Calculated properties

* Ga<sub>4</sub>C<sub>3</sub> (R-3m): HSE06 E<sub>f</sub> 0.47 eV/atom
* CaPtMnSi2 (I-4m2): LDA (remark: doubtful) E<sub>f</sub> -0.74 eV/atom
* In<sub>4</sub>Te<sub>2</sub>SeS (R3m): r²SCAN+D3(BJ) E<sub>f</sub> -0.55 eV/atom
* Ga<sub>3</sub>AlNAs<sub>3</sub> (Cm): HSE06 E<sub>f</sub> -0.37 eV/atom
* Ca<sub>2</sub>As<sub>3</sub>PN<sub>8</sub> (P1): BEEF-vdW E<sub>f</sub> -0.15 eV/atom
* In<sub>3</sub>Al<sub>2</sub>P<sub>2</sub>Sb<sub>3</sub> (R3m): SevenNet-0+D3(BJ) (machine-learned potential) E<sub>f</sub> -0.12 eV/atom
* InGaSTe (P-3m1): HSE06+D3(BJ) E<sub>f</sub> -0.46 eV/atom
* In<sub>2</sub>Ga<sub>2</sub>PNAs<sub>2</sub> (Pm): r2SCAN E<sub>f</sub> -0.29 eV/atom